{"formula": "monoclinic ordered Sn₀.₅Ge₀.₅", "sg": "No. 8", "case": "Bi incorporated on the Ge sublattice (Bi(Ge)) (site 4 of 4), site fraction 1/16", "xc": "DFT-r2SCAN", "average DOS within approximately ±0.4 eV of the Fermi level [states/eV per atom]": 0.192}
{"formula": "trigonal GdYPd₆In", "sg": "No. 156", "xc": "DFT-PBEsol", "average volume per atom [A^3/atom]": 18.4}